We ran DFT-r2SCAN on Ti solute at the (11-22)[1-100] symmetrical tilt grain boundary in hcp Ru (on the most open Ru site of the GB, 1 solute/0.95 nm²) (remark: this method missed its lab check) and found that its E_seg vs. substitutional solute in bulk Ru (E_seg < 0: segregation favored) is -0.28 eV.